BeZnSeTe [P2221] by HISS (remark: doubtful: it includes the strain energy of another functional's geometry) -> relative energy vs. Pmm2 ordering -1.131 meV atom⁻¹
GaIn2BP4 [P1, #1] by PET-OMat-S+D3(BJ) (machine-learned potential) -> relative energy vs. Pmm2 ordering -11.82 meV atom⁻¹
CoScBC [Pm, #6], Pm configuration, 33% heteroatomic pairs by r2SCAN -> relative energy vs. Pmm2 ordering -17.43 meV atom⁻¹
Cu4In3Bi [C2/c] by HSE06 (remark: doubtful: it includes the strain energy of another functional's geometry) -> relative energy vs. Pmm2 ordering -3.586 meV atom⁻¹
ordered Mg0.25Zn0.25Hg0.5Se0.25Te0.75 [Pm, #6] by PET-OMat-S (machine-learned potential) -> relative energy vs. Pmm2 ordering -3.620 meV atom⁻¹
SnCdMg2Se4 [Pmmm, #47] by SevenNet-l3i5 (machine-learned potential) -> relative energy vs. Pmm2 ordering 9.124 meV atom⁻¹
MnFe3B4 [C2/c] by HSE06 (remark: doubtful: it includes the strain energy of another functional's geometry) -> relative energy vs. Pmm2 ordering 13.80 meV atom⁻¹
ordered HgGeSe0.5S0.5 [P21/m, #11] by LDA (remark: doubtful: it includes the strain energy of another functional's geometry) -> relative energy vs. Pmm2 ordering -18.26 meV atom⁻¹